LiRh₃ (Imm2, No. 44)
functional: r2SCAN
remark: metallic, and in good metals electrons carry most of the heat
electronic thermal conductivity from the Wiedemann–Franz law at room temperature: 66 W/mK
B/G: 2.19
longitudinal sound velocity: 5.70 km s⁻¹
transverse sound velocity: 3.04 km s⁻¹
average acoustic velocity: 3.39 km s⁻¹
characteristic Debye temperature Θ: 427 K
theoretical minimum κL: 1.2 W/mK

Na₃PdBr₆ (R3̄, No. 148)
functional: r²SCAN+rVV10
D(EF): 0.55 per eV per atom

Pd₁₅GaBi₄ (P4/mmm, No. 123)
functional: r2SCAN
average net Bader charge per Pd atom: -0.22 e
average net Bader charge per Ga atom: 0.65 e
average net Bader charge per Bi atom: 0.67 e

LaY₂Mg₆ (P6/mmm, No. 191)
functional: r2SCAN
remark: metallic, and in good metals electrons carry most of the heat
B/G: 1.51
longitudinal sound velocity: 4.78 km s⁻¹
transverse sound velocity: 2.83 km s⁻¹
average acoustic velocity: 3.14 km s⁻¹
characteristic Debye temperature Θ: 311 K
theoretical minimum κL: 0.64 W/mK

Cs₂RbCo(CN)₆ (P2₁/c, No. 14)
functional: HSE06
calculated direct band gap: 6.93 eV
calculated Eg (with SOC): 6.90 eV

MgP₄ (P4₁2₁2, No. 92)
functional: r2SCAN
in-plane (ab) electron effective mass: 1.3 m0
effective electron mass in the c direction: 1.0 m0

Li₃Nd₂SmTe₆ (C2/m, No. 12)
functional: r²SCAN+rVV10 shifted to the HSE06 gap
RI (λ = 589 nm, ⊥ ab plane): 3.12
nb(589 nm): 3.35
index of refraction along a at a wavelength of 589 nm: 3.35

RbK₂CrF₈ (P2/m, No. 10)
functional: r²SCAN + spin-orbit coupling
MAE per unit volume: 0.0051 MJ/m³
MCA energy: 0.0062 meV per magnetic atom